Computed values

Q: What does HSE06 + transition-state theory with r2SCAN prefactors give for interstitial H in a non-crystalline In-Ga-Zn mixed oxide (In:Ga:Zn = 2:2:1 by moles of metal) (sample #4, 168 atoms) (remark: a learned potential made the glass; the activation energy is too high, to judge by measurements)?
A: The base-10 logarithm of the defect diffusivity in cm²/s at 100 °C, Fermi energy at the conduction band edge, with trapping at charge -1 is -18.6, the base-10 logarithm of the defect diffusivity in cm²/s at 200 °C, Fermi energy at the conduction band edge, with trapping at charge -1 is -15.1, the base-10 logarithm of the defect diffusivity in cm²/s at 300 °C, Fermi energy at the conduction band edge, with trapping at charge -1 is -12.9 and the base-10 logarithm of the defect diffusivity in cm²/s at 400 °C, Fermi energy at the conduction band edge, with trapping at charge -1 is -11.4.

Q: What does HISS + transition-state theory with r2SCAN prefactors give for interstitial H in a non-crystalline In-Ga-Zn mixed oxide (In:Ga:Zn = 1:3:2 by moles of metal) (sample #7, 168 atoms) (remark: a learned potential made the glass; the activation energy is too high, to judge by measurements)?
A: The base-10 logarithm of the defect diffusivity in cm²/s at 100 °C, Fermi energy at the conduction band edge, with trapping at charge -1 is -19.4, the base-10 logarithm of the defect diffusivity in cm²/s at 200 °C, Fermi energy at the conduction band edge, with trapping at charge -1 is -15.7, the base-10 logarithm of the defect diffusivity in cm²/s at 300 °C, Fermi energy at the conduction band edge, with trapping at charge -1 is -13.3 and the base-10 logarithm of the defect diffusivity in cm²/s at 400 °C, Fermi energy at the conduction band edge, with trapping at charge -1 is -11.6.

Q: What does HSE06 + transition-state theory with r2SCAN prefactors give for oxygen vacancy, low-density amorphous InGaZnO4, 5.53 g/cc (sample #5, 168 atoms) (remark: a learned potential made the glass; not checked against measurements; corrected for the glass's own relaxation)?
A: The base-10 logarithm of the defect diffusivity in cm²/s at 100 °C, Fermi energy at the conduction band edge, with trapping at charge 0 is -20.9, the base-10 logarithm of the defect diffusivity in cm²/s at 200 °C, Fermi energy at the conduction band edge, with trapping at charge 0 is -16.9, the base-10 logarithm of the defect diffusivity in cm²/s at 300 °C, Fermi energy at the conduction band edge, with trapping at charge 0 is -14.2 and the base-10 logarithm of the defect diffusivity in cm²/s at 400 °C, Fermi energy at the conduction band edge, with trapping at charge 0 is -12.4.

Q: What does r2SCAN + transition-state theory give for an O vacancy in amorphous In-Ga-Zn oxide (In:Ga:Zn = 4:2:3) (168-atom sample no. 3) (remark: a learned potential made the glass; not checked against measurements; corrected for the glass's own relaxation)?
A: The base-10 logarithm of the defect diffusivity in cm²/s at 100 °C, Fermi energy at the conduction band edge, with trapping at charge 0 is -19.7, the base-10 logarithm of the defect diffusivity in cm²/s at 200 °C, Fermi energy at the conduction band edge, with trapping at charge 0 is -15.5, the base-10 logarithm of the defect diffusivity in cm²/s at 300 °C, Fermi energy at the conduction band edge, with trapping at charge 0 is -12.8 and the base-10 logarithm of the defect diffusivity in cm²/s at 400 °C, Fermi energy at the conduction band edge, with trapping at charge 0 is -11.0.

Task: estimate the DD-PBE0 + transition-state theory with r2SCAN prefactors result for oxygen vacancy in amorphous mixed In–Ga oxide, metal ratio In:Ga = 3:1 (sample #7, 180 atoms) (remark: a learned potential made the glass; not checked against measurements).
Answer: log₁₀(D / cm² s⁻¹) in charge state +2 at 100 °C -23.7, log₁₀(D / cm² s⁻¹) in charge state +2 at 200 °C -19.4, log₁₀(D / cm² s⁻¹) in charge state +2 at 300 °C -16.6 and log₁₀(D / cm² s⁻¹) in charge state +2 at 400 °C -14.6

Task: estimate the HISS + transition-state theory with r2SCAN prefactors result for interstitial H in a non-crystalline In-Ga-Zn mixed oxide (In:Ga:Zn = 1:3:6 by moles of metal) (sample #7, 154 atoms) (remark: a learned potential made the glass; the activation energy is too high, to judge by measurements).
Answer: base-10 logarithm of the defect diffusivity in cm²/s at 100 °C, Fermi energy at the conduction band edge, with trapping at charge -1 -19.8, base-10 logarithm of the defect diffusivity in cm²/s at 200 °C, Fermi energy at the conduction band edge, with trapping at charge -1 -15.9, base-10 logarithm of the defect diffusivity in cm²/s at 300 °C, Fermi energy at the conduction band edge, with trapping at charge -1 -13.3 and base-10 logarithm of the defect diffusivity in cm²/s at 400 °C, Fermi energy at the conduction band edge, with trapping at charge -1 -11.5

Q: What does HISS + transition-state theory with r2SCAN prefactors give for V_O defect in amorphous In-Ga-Zn oxide, In/Ga/Zn = 10/1/1 (sample #6, 177 atoms) (remark: a learned potential made the glass; not checked against measurements; corrected for the glass's own relaxation)?
A: The log₁₀(D / cm² s⁻¹) in charge state +2 at 100 °C is -14.3, the log₁₀(D / cm² s⁻¹) in charge state +2 at 200 °C is -11.6, the log₁₀(D / cm² s⁻¹) in charge state +2 at 300 °C is -9.8 and the log₁₀(D / cm² s⁻¹) in charge state +2 at 400 °C is -8.6.

Task: estimate the DD-PBE0 + transition-state theory with r2SCAN prefactors result for oxygen vacancy in amorphous mixed In–Zn oxide, metal ratio In:Zn = 5:1 (sample mean) (remark: a learned potential made the glass; not checked against measurements).
Answer: base-10 logarithm of the defect diffusivity in cm²/s at 100 °C, Fermi energy at the conduction band edge, with trapping at charge 0 -17.1, base-10 logarithm of the defect diffusivity in cm²/s at 200 °C, Fermi energy at the conduction band edge, with trapping at charge 0 -13.8, base-10 logarithm of the defect diffusivity in cm²/s at 300 °C, Fermi energy at the conduction band edge, with trapping at charge 0 -11.6 and base-10 logarithm of the defect diffusivity in cm²/s at 400 °C, Fermi energy at the conduction band edge, with trapping at charge 0 -10.2